ScPdAu4, (010)-cut slab, ≈9-Å-thick layer, indices in the ordered crystal's lattice basis
functional: vdW-DF3-opt2
average DOS within approximately ±0.2 eV of the Fermi level: 0.509 states/eV per atom

ScAgSn (10-10) surface [P6_3mc], film 15.8 angstroms in thickness
functional: DFT-r2SCAN
average DOS within approximately ±0.2 eV of the Fermi level: 0.380 states/eV per atom